Calculated properties

[DFT (r2SCAN)] tetragonal MgZr2Pd9 (P4/mmm): unscreened free-carrier plasma energy ħω_p = 3.76 eV, minimum Drude plasma frequency over polarization directions = 2.73 eV, first (lowest) plasmon energy = 9.08 eV, opaque-surface solar absorptance α_sol = 44 %, visible transmittance T_vis at a film thickness of 10 nm = 10 %, spectral width of the indefinite-permittivity range = 0.00 eV
[DFT (r2SCAN)] orthorhombic Yb3Pd2Ga9 (Immm): elastic tensor component C11 = 163 GPa, elastic tensor component C12 = 65.6 GPa, elastic tensor component C13 = 50.9 GPa, elastic tensor component C22 = 132 GPa, elastic tensor component C23 = 54.2 GPa, elastic tensor component C33 = 154 GPa
[DFT (r2SCAN)] cubic TaFe4Pd (F-43m): formation energy = -0.1 eV per atom
[hybrid DFT (HSE06)] monoclinic Rb2LaBiSe4 (P2/m): calculated minimum vertical gap between the valence and conduction bands = 2.54 eV, calculated band-gap energy (incl. SOC) = 1.90 eV, calculated minimum direct band gap with spin-orbit coupling = 2.02 eV
[r²SCAN+rVV10] C13H22N2O2 (P-1): VB1–VB2 splitting = 0.00 eV
[DFT (r2SCAN)] tetragonal NbMo2 (I4/mmm): electric field gradient (EFG) V_zz at niobium nuclei = 0.46 ×10²¹ V/m², EFG asymmetry (Nb) = 0.00, Nb quadrupolar coupling constant C_Q (absolute value) = 3.53 MHz, highest ν_NQR(Nb) = 0.589 MHz, electric field gradient (EFG) V_zz at molybdenum nuclei = -0.03 ×10²¹ V/m²
[r²SCAN+rVV10] monoclinic CdC4N2H4Cl2 (C2/m): elastic tensor component C11 = 37.1 GPa, elastic tensor component C12 = 6.3 GPa, elastic tensor component C13 = 16.0 GPa, elastic tensor component C22 = 96.9 GPa, elastic tensor component C23 = 9.1 GPa, elastic tensor component C33 = 40.2 GPa
[DFT (r2SCAN)] Rb2PtF4 (P4/mmm): conduction-band effective mass = 3.20 m₀
[DFT (r2SCAN)] tetragonal La2Pt4Ge3Si (P-4m2): ω_p = 4.49 eV, root mean square (RMS) electron velocity on the Fermi surface = 5.32 ×10⁵ m/s, ρ·λ = 13.9 ×10⁻¹⁶ Ω m², smallest principal plasma frequency = 2.52 eV, maximum plasma energy ħω_p = 5.20 eV, best-axis ρλ = 10.5 ×10⁻¹⁶ Ω m²
[r²SCAN+rVV10] trigonal Sr(BF4)2 (P-3m1): m_e* (DOS) = 0.72 m₀, effective density of states for electrons at T = 300 K = 1.5e+19 cm^-3, energy of the next conduction band above the lowest one = 1.02 eV, hole effective mass = 10 m₀, m_dh* = 14 m₀, VB effective density of states at 300 K = 1.4e+21 cm^-3
[DFT (r2SCAN)] cubic V3Te (Pm-3n): ε_2^inter(3 eV) = 18, ε_2^inter(5 eV) = 7.1
[r²SCAN+rVV10] rhombohedral RbLiTlBi (R3m): mean net atomic charge of Rb from Bader analysis = 0.73 e, mean net atomic charge of Li from Bader analysis = 0.86 e, mean net atomic charge of Tl from Bader analysis = -0.20 e, mean net atomic charge of Bi from Bader analysis = -1.39 e